## InGaZnO4 (amorphous, low density, 5.53 g/cm³), O atom (neighbours Ga at 1.90 Å (which has 4 O), Zn at 1.96 Å (5 O), In at 2.07 Å (4 O); 2.66 Å from the defect) at an O vacancy (charge 0; the missing O was bonded to 4 In; nearest metals In at 2.0 Å, In at 2.1 Å, In at 2.5 Å, In at 2.5 Å and Ga at 3.5 Å), 1 eV broadening, energies calibrated against the measured ZnO peak
LAK with a full core hole on r2SCAN geometries results
remark: not checked against measurements; a learned potential made the glass
peak cross-section of the O K-edge absorption (1st of 3 peaks): 1.17 Mb
peak cross-section of the O K-edge absorption (2nd of 3 peaks): 0.84 Mb
peak cross-section of the O K-edge absorption (3rd of 3 peaks): 0.38 Mb

## a-InGaZnO (In:Ga:Zn = 3:2:1), O atom (neighbours Ga at 1.93 Å (which has 4 O), In at 2.04 Å (4 O), In at 2.20 Å (5 O), In at 2.50 Å (5 O); 2.03 Å from the defect) at an O vacancy (charge +2; the missing O was bonded to 1 In, 1 Ga and 1 Zn; nearest metals Ga at 2.1 Å, Zn at 2.1 Å, In at 2.2 Å, Ga at 3.1 Å and Ga at 3.3 Å), 1 eV broadening, energies calibrated against the measured ZnO peak
r2SCAN with a full core hole results
remark: not checked against measurements; a learned potential made the glass
peak cross-section of the O K-edge absorption (1st of 2 peaks): 1.46 Mb
peak cross-section of the O K-edge absorption (2nd of 2 peaks): 0.63 Mb

## a-InGaZnO (In:Ga:Zn = 2:1:3), O atom (neighbours Ga at 1.93 Å (which has 4 O), Zn at 1.97 Å (4 O), Ga at 2.01 Å (5 O), Zn at 2.19 Å (5 O)), defect-free, melt-quenched sample 2, broadened by 1 eV, energy scale aligned to the experimental peak of ZnO
LAK with a full core hole on r2SCAN geometries results
remark: not checked against measurements; a learned potential made the glass
peak cross-section of the O K-edge absorption (1st of 2 peaks): 1.71 Mb
peak cross-section of the O K-edge absorption (2nd of 2 peaks): 0.66 Mb

## indium gallium oxide (amorphous, 1 In per 2 Ga), O atom (neighbours Ga at 1.88 Å (which has 5 O), In at 2.16 Å (5 O), In at 2.20 Å (5 O), Ga at 2.20 Å (5 O); 1.39 Å from the defect) at an O vacancy (charge 0; the missing O was bonded to 2 In and 2 Ga; nearest metals In at 1.8 Å, Ga at 2.1 Å, Ga at 2.1 Å, In at 2.6 Å and Ga at 3.3 Å), 1 eV broadening, energies calibrated against the measured ZnO peak
LAK with a full core hole on r2SCAN geometries results
remark: not checked against measurements; a learned potential made the glass
peak cross-section of the O K-edge absorption (1st of 3 peaks): 1.16 Mb
peak cross-section of the O K-edge absorption (2nd of 3 peaks): 1.08 Mb
peak cross-section of the O K-edge absorption (3rd of 3 peaks): 0.58 Mb

## amorphous In-Zn oxide (In:Zn = 1:2), O atom (neighbours Zn at 1.97 Å (which has 4 O), Zn at 2.03 Å (4 O), In at 2.11 Å (5 O), In at 2.31 Å (6 O); 2.23 Å from the defect) at an O vacancy (charge +2; the missing O was bonded to 2 In and 2 Zn; nearest metals Zn at 1.7 Å, In at 2.2 Å, In at 2.3 Å, Zn at 2.9 Å and Zn at 3.2 Å), 1 eV broadening, energy scale calibrated to ZnO's measured peak
r2SCAN with half a core hole results
remark: not checked against measurements; a learned potential made the glass
peak cross-section of the O K-edge absorption (1st of 2 peaks): 1.33 Mb
peak cross-section of the O K-edge absorption (2nd of 2 peaks): 0.84 Mb